| Formula | System | Method | Remark | Core-level Zn 2p binding-energy shift (relative to its element's mean in the defect-free film) [eV] |
|---|---|---|---|---|
| low-density amorphous InGaZnO4 (5.24 g/cm³) | Zn atom (neighbours O at 1.95, 2.03 and 2.09 Å; H at 1.53 Å; nearest metal Zn at 2.96 Å; 1.53 Å from the defect) at an O vacancy with one H 4.2 Å away (charge -1; as H on metal; the missing O was bonded to 2 In and 1 Zn; the metals nearest to the vacant site are In at 1.6 Å, In at 1.8 Å, Zn at 2.2 Å, Zn at 2.6 Å and In at 3.4 Å) | HSE06 ΔSCF on r2SCAN geometries | not checked against measurements; a learned potential made the glass; metals trap two of the electrons, and in HSE06 such forms are almost never as stable as charge +1; without the cell's charged background, about 0.2 eV higher per unit of positive charge | 0.12 |